Simulation summary

HSE06 (CP2K, on a learned potential's structure) gives oxygen diffusion via Si⁰–Si²⁺–O at the +3.0% strained Si(001)/SiO2 interface (model B, entry 30, d(Si–Si) = 2.37 Å, ∠Si–O–Si = 143°) an energy change in the hop of 5.62 eV.
HSE06 (VASP, on relaxed structures, arrangements: 3, mesh: 1, relaxer: hse06, spin orbit: False) predicts that Ga hopping along Si⁴⁺-O-Si⁴⁺ in amorphous SiO2 with an oxygen vacancy (across 47: Si-O-Si 167°) has an energy change in the hop of -0.140 eV.